Calculated properties

Crystal	Space group	Case	Functional	Remark	net magnetic moment μ [μB/atom]
rhombohedral FeMgF₆	No. 148	+2.4% equibiaxial strain in (0001)	GGA-PBEsol	doubtful: two programs disagree under PBEsol	0.50